Computed values

- YGa2–AlGaN2(0001) interface: r2SCAN with HSE06 band edges (remark: this method failed its lab check) electron barrier 1.76 eV, hole barrier 2.43 eV
- InGaSb2(112) [zincblende (110)]/AgGaTe2(110) junction, lattice match 2: r2SCAN+rVV10 work of separation 0.94 J/m², shortest distance across 2.64 Å, interface dipole -0.18 eV
- Im-3m Ra(100) on I41/a CaZnF4(001): r2SCAN+rVV10 (remark: this method failed a lab check: work of separation) work of separation 0.65 J/m²
- Zr3In–β-Ga2O3(001) interface: r2SCAN with HSE06 band edges (remark: this method failed its lab check) electron barrier 0.17 eV, hole barrier 4.02 eV
- BaSi–Si(001) interface, with In segregated at the interface: r2SCAN with HSE06 band edges (remark: this method failed its lab check) electron barrier 0.47 eV, hole barrier 0.65 eV
- Cr2AlC(0001)/CuBSe2(110) junction: r2SCAN+rVV10 shortest distance across 2.02 Å, interface dipole 0.34 eV
- largely disordered Sr3Be on amorphous HfO2 with 7 O/nm² between them: r2SCAN with HSE06 band edges (remark: a learned potential made the glass; doubtful) hole barrier 4.661 eV
- Hf–c-BN(001) interface: DFT (r2SCAN) interface energy 1.26 J/m²